First-principles data

According to PBE+D3(BJ), HfTe2 in P-3m1, #164 has an electronic density of states near the Fermi level (within about 0.2 eV) of 0.298 states/eV per atom, a mean Fermi velocity ⟨v_F⟩ of 5.149 10⁵ m/s, a directionally averaged bare plasma frequency of 2.920 eV, an unscreened plasma energy in the basal plane of 3.310 eV, an unscreened plasma frequency along c of 1.915 eV and a direction-averaged resistivity scaling figure of merit (ρ_0λ) of 32.65 10⁻¹⁶ Ω m².
At the PBE level, ordered Cs0.5Rb0.5Fe2As2 in Cmmm, #65 shows an a-axis lattice constant of 5.310 Å, a b of 15.27 Å, a c lattice constant of 5.310 Å, a mass density of 5.720 g cm⁻³, a nearest-neighbor distance averaged over all atoms of 2.592 Å and a minimum distance from Cs to its nearest neighbors of 3.588 Å.
At the SevenNet-l3i5 (machine-learned potential) level, MgHfTa2O8 in C2, #5 (+1% uniaxial deformation along [001]) shows an average volume per atom of 11.3 Å^3/atom.
At the SevenNet-l3i5 (machine-learned potential) level, InCoO3 in Pm-3m shows a G_VRH of 59.01 GPa, an aggregate Young's modulus Y (VRH) of 164.5 GPa, an elastic modulus C11 of 333.1 GPa, an elastic modulus C12 of 222.0 GPa, an elastic modulus C44 of 61.41 GPa and an isotropic Poisson ratio (VRH) of 0.394.
According to PBEsol, Pb2SbVO6 in Amm2 has a magnetic moment of 0.15 μB/atom.
At the r2SCAN level, TiVO4 in I-4m2 (started as F222) (remark: doubtful: it includes the strain energy of another functional's geometry) shows a formation enthalpy of -2.92 eV atom⁻¹.
According to PBEsol, Au3Se2 in Cmm2, #35 (keeping the Cu3Se2 lattice) has a nearest-neighbor distance averaged over all atoms of 2.441 Å and an average distance from the Au site to its first coordination shell of 2.681 Å.
At the PET-OMAD-S+D3(BJ) (machine-learned potential) level, ordered InSe0.25S0.75 in P3m1, #156 shows a lowest optical phonon frequency at Γ (imaginary shown as negative) of 23.80 1/cm.